Computed values

- ordered In<sub>0.75</sub>Ga<sub>0.25</sub>Sb (P-43m): r²SCANh (remark: doubtful: it includes the strain energy of another functional's geometry) energy relative to the composition-weighted average of GaSb and InSb in their F-43m forms 11.85 meV/atom